clean (001) facet of m-ZrO2, etch step PF3(g) → F (on 2 Zr) + PF2 (on 1 O and 1 Zr), with the surface's Zr-O parted (PF3 breaking its P-F bond), cell area 1.07 nm² by HSE06-D3(BJ)//r²SCAN+rVV10 (remark: not checked against measurements; the surface is metastable, as it has a lower form) -> reaction barrier with respect to the adsorbed reactant 0.04 eV, relative energy of the transition state, with the separated reactants as zero -0.70 eV, activation barrier in the reverse direction 2.51 eV, overall barrier height, max(Ej − Ei) for state j after state i 0.04 eV
Mg substituting for Ti at the (113) twin boundary in C54 TiSi2, 2.79 solutes/nm², a < b < c setting by LAK + Landauer transport (remark: the same calculation in r2SCAN missed its lab check on pure metals' clean boundaries; the solute changed the boundary's structure; may not be converged) -> RA_doped − RA_clean 0.55 fΩ m², resistance-area product 2.21 fΩ m², mean reflection coefficient for electrons 57.2 %, Landauer conductance per unit area 0.2588 ×10¹⁵ S/m²
NbB2 (P6/mmm), K diffusing by the vacancy mechanism, occupying the Nb lattice site, associated with a missing Nb atom by r2SCAN (remark: not checked against measurements; the ideal crystal is unstable in this method; activation energies built on it missed their lab check) -> Em in the (001) plane 6.14 eV, upper bound on the migration barrier for three-dimensional diffusion 8.95 eV, highest saddle-point energy for solute jumps, relative to the most stable solute–vacancy pair 3.17 eV
gas-phase ligand exchange between W(CH3)6 and GeH4 to form WH(CH3)5 and GeH3CH3 by PW6B95-D3(BJ)//ωB97X-D3(BJ) (remark: not checked against measurements) -> Δ‡H at 298 K (singlet PES, referenced to separated reactants) 75.3 kJ/mol
TiN(111) with 1 ML O in the next-layer N positions and H on one third of the O, band of the antisymmetric Ti-O stretch of OH bonded to three Ti (2 modes per cell) at the reacting site before the step O-H* + SiMe3(NMe2) → O-SiMe3* + HNMe2, simulation cell of 0.9 nm² by rev-vdW-DF2 (remark: not checked against measurements; an idealized termination; less sure, as it couples to atoms that were held) -> IR intensity per cell from the dynamic dipole normal to the surface 0.0 km/mol
amorphous Ga-Zn oxide (Ga:Zn = 1:2), O atom (bonded to 4 Zn; 3.86 Å from the defect) at interstitial H (charge -1; as a hydroxyl; nearest metals Ga at 2.4 Å, Ga at 2.6 Å, Zn at 2.6 Å, Zn at 2.8 Å and Zn at 3.0 Å) by r2SCAN (remark: such values missed their lab check; a learned potential made the glass; metals trap two of the electrons, and in HSE06 such forms are almost never as stable as charge +1) -> nuclear quadrupole coupling constant C_Q of ¹⁷O 1.32 MHz, quadrupolar asymmetry 0.88
bare β-Si3N4 (0001) surface, surface N atom (bonded to 3 Si, and to Si of the adsorbate; 1.5 Å below the adsorbate-free surface's top heavy atom) beside the adsorbed product of the step SiCl3* → SiCl2* + Cl* (earlier: Si2Cl6 dissociates at its bond to SiCl3; SiCl3 = trichlorosilyl), surface coverage 0.67 nm⁻² by r²SCAN+rVV10 (remark: the surface is metastable, as it has a lower form; the product may have lower forms) -> length of the shortest nitrogen–silicon bond 1.79 Å, distance from N to its farthest bonded Si neighbor 1.85 Å, N(surface)-Si(adsorbate) bond distance 1.93 Å
amorphous gallium-zinc oxide (2:1 Ga:Zn), Ga atom (bonded to 4 O at 1.81 to 1.86 Å) (the higher in coupling of 2 such), pristine, quenched model 5 by r²SCAN with semicore states (remark: such values missed their lab check; a learned potential made the glass) -> ⁷¹Ga NMR quadrupolar coupling parameter C_Q 11.7 MHz
ordered Hf0.5Zr0.5O2 (Pc), Ga_Hf-V_O complex, O site, CN = 2 Hf + 1 Zr, ⟨d⟩ = 2.11 Å, M = 1 μB (q = +2) and 0 μB (q = +1) by HSE06 (remark: such values missed their lab check) -> ħω_eff, charge state q = +2, along the +2/+1 configuration coordinate 27 meV, relaxation energy in charge state +1, from the equilibrium geometry of charge state +2 1.42 eV, S (q = +1, from the q = +2 geometry) 40, ħω_eff, charge state q = +1, along the +2/+1 configuration coordinate 31 meV, spectral width of the emission at T = 0 K (e⁻ capture, initial q = +2) 0.55 eV
AlH2(Me-amd) adsorbed on Al-terminated θ-CuAl2(001), Me-amd: N,N'-dimethylacetamidinate by detailed balance with unit sticking on optB88-vdW//rev-vdW-DF2 (remark: the same calculation in rev-vdW-DF2 missed its lab check on binding energies) -> log10(kd/s⁻¹) for desorption at 200 °C -1.8, log10(kd/s⁻¹) for desorption at 300 °C 2.2
Ge–Ge bond scission in the Ge model cluster Ge(GeH3)(OH)2–GeH3 by F⁻(aq), plus 2 explicit H2O, etchant conc. 1 M, proceeding directly with no adduct on a path other than the lowest found by r²SCAN-D4/SMD//B3LYP-D4 (remark: this method missed its lab check; ωB97M-V's barriers for Ge and SiGe are far above those from measured etch rates) -> Gibbs free energy of activation ΔG‡ at 25 °C for the greatest climb from the reactants or any previously reached minimum 86.7 kJ/mol
monoclinic HfO2, point defect Ir_Hf, charge +2, spin 3/2, about C1 symmetry, nucleus: O with 1 Ir at 1.95 Å and 3 Hf at 2.28 to 2.57 Å, 1.95 Å from the atom with the most spin by HSE06 (remark: the ground state is unsure) -> spin-up minus spin-down p occupation in the atom's PAW sphere 0.173 electrons
reaction Rh(CH2CHCHCH2)(Cp)* → Rh(CH2CHCHCH)(Cp)* + H* on Rh(111) precovered with 7.6 CO per nm², A = 1.57 nm² by harmonic transition-state theory on optB88-vdW//rev-vdW-DF2 (remark: the same calculation in rev-vdW-DF2 missed its lab check on clean surfaces' barriers; an adsorbate's ring lies on the surface, and has nearly left its metal; only an estimate, as no saddle converged; may be too fast, as any rise to the separated fragments isn't counted) -> log10 of the rate constant of the forward reaction in s⁻¹ at 200 °C 5.3, log10 of the rate constant of the forward reaction in s⁻¹ at 300 °C 6.7, log10 of the rate constant of the forward reaction in s⁻¹ at 400 °C 7.7
a-In–Ga–Zn–O with cation ratio In:Ga:Zn = 3:2:1, In atom (bonded to 6 O; 2.57 Å from the defect) at interstitial H (charge +1; as a hydroxyl; nearest metals Zn at 2.4 Å, In at 2.6 Å, Zn at 2.8 Å, Ga at 3.2 Å and Ga at 3.4 Å) by LAK on r²SCAN geometries (remark: such values missed their lab check, which had only other elements; a learned potential made the glass) -> ¹¹⁵In NMR quadrupolar coupling parameter C_Q 119 MHz
pristine (10-10) face of AlN, ordered monolayer of the carboxylic acid C13H23F3O2 (R-COOH → RCOO* + H*, R = 12,12,12-trifluorododecyl, H* on a surface anion), surface density 3.24 molecules per nm², 1 in each cell by optB88-vdW on rev-vdW-DF2 geometries (remark: this kind of calculation missed its lab check; such changes were mostly too negative) -> change in work function after coating, taken as the vacuum-level step with band bending neglected -0.65 eV
amorphous Al2O3 on amorphous In3GaZn2O8, Al atom (bonded to 4 O at 1.78 to 1.89 Å; 1.9 Å from the defect's centre; 2.9 Å into the amorphous Al2O3 from the interface) at an O vacancy (charge 0; 3.3 Å into the amorphous Al2O3 from the interface) in a stack by PBEsol ΔSCF on HSE06 geometries (remark: atoms' shifts narrowly missed their lab check; one small model of the interface; the frozen core made Al's shifts 12% off in test molecules) -> defect-induced shift in the Al 2p binding energy of the same atom -0.50 eV, Al 2p ΔBE, initial-state part (with defect minus without, same atom) 0.06 eV, ΔEB^final(Al 2p), screening term only, vs. the same atom without the defect -0.56 eV